DFT results

At the r²SCAN level, GaTiSc2N (P4/mmm, tetragonal) shows an interband part of Im ε(ω) at a photon energy of 0.5 eV of 19, an interband part of Im ε(ω) at a photon energy of 0.75 eV of 18, an interband part of Im ε(ω) at a photon energy of 1 eV of 14, an interband part of Im ε(ω) at a photon energy of 1.25 eV of 15, an interband part of Im ε(ω) at a photon energy of 1.5 eV of 15 and an interband part of Im ε(ω) at a photon energy of 2 eV of 20.
At the r²SCAN level, Al2Pd3Mg2 (R-3m, rhombohedral) shows an interband part of Im ε(ω) at a photon energy of 0.5 eV of 54, an interband part of Im ε(ω) at a photon energy of 0.75 eV of 37, an interband part of Im ε(ω) at a photon energy of 1 eV of 34, an interband part of Im ε(ω) at a photon energy of 1.25 eV of 29, an interband part of Im ε(ω) at a photon energy of 1.5 eV of 26 and an interband part of Im ε(ω) at a photon energy of 2 eV of 11.
According to r²SCAN, Mg5Ag2Ga5 (C2/m) has an interband part of Im ε(ω) at a photon energy of 3 eV of 11 and an interband part of Im ε(ω) at a photon energy of 5 eV of 2.3.
At the r²SCAN level, LaPt2Ga3 (Cmcm) shows an interband part of Im ε(ω) at a photon energy of 3 eV of 11 and an interband part of Im ε(ω) at a photon energy of 5 eV of 9.7.